First-principles data

## β-trisilicon tetranitride [P63/m], nitrogen-on-silicon antisite (NSi), charge 0, spin 1/2, about C1 symmetry, nucleus: N with 1 N at 1.41 Å and 2 Si at 1.79 to 1.82 Å, 1.41 Å from the atom with the most spin
r2SCAN on HSE06 geometries results
¹⁴N NQCC: 5.65 MHz
Voronoi spin population of the atom: 0.134 electrons

## aluminium nitride, aluminum vacancy (VAl), charge -2, spin 1/2, about Cs symmetry, nucleus: N with 3 Al at 1.87 to 1.88 Å, with the most spin
r2SCAN on HSE06 geometries results
¹⁴N NQCC: 4.92 MHz
Voronoi spin population of the atom: 0.753 electrons

## gallium(III) nitride, lithium on the gallium site (LiGa), charge -1, spin 1/2, about C3v symmetry, nucleus: N with 4 Ga at 1.95 to 1.96 Å, 2.98 Å from the atom with the most spin, mean of 3 alike
r2SCAN on HSE06 geometries results
¹⁴N NQCC: 0.22 MHz
Voronoi spin population of the atom: 0.048 electrons

## sinoite (disilicon dinitride oxide), iron on the silicon site (FeSi), charge 0, spin 2, about C1 symmetry, nucleus: N with 2 Si at 1.73 Å and 1 Fe at 1.81 Å, 1.81 Å from the atom with the most spin
r2SCAN on HSE06 geometries results
remark: the sign means little, as η is near 1
¹⁴N NQCC: 1.33 MHz